Calculated properties

rhombohedral vanadium ruthenium germanide V4Ru11Ge5 (space group R-3m) / PBE / lattice constant a 4.254 Å / lattice constant c 52.88 Å
tetragonal barium calcium rhenium sulfide Ba2CaReS6 (space group I4/m), [001] axis strained uniaxially by -3% / PBEsol / lattice constant a 6.927 Å / lattice constant c 9.874 Å / density 4.860 g/cm³ / mean distance to the nearest neighbour 2.528 Å / shortest distance from S to its first shell of neighbours 2.321 Å / longest distance from S to its first shell of neighbours 2.346 Å
tetragonal MoAg intermetallic (space group P4/mmm), (001) in-plane biaxial strain of +1.2% / PBEsol / lattice constant a 2.674 Å / lattice constant c 4.440 Å / density 10.66 g/cm³ / mean distance to the nearest neighbour 2.674 Å / shortest distance from Mo to its first shell of neighbours 2.674 Å / longest distance from Mo to its first shell of neighbours 2.916 Å
Ba2Sr2Sn3Si5 (space group Cm), -1% biaxial strain in the (001) plane / r2SCAN / lattice constant a 12.98 Å / lattice constant b 4.220 Å / lattice constant c 13.25 Å / density 4.667 g/cm³ / mean distance to the nearest neighbour 2.765 Å / shortest distance from Ba to its first shell of neighbours 3.142 Å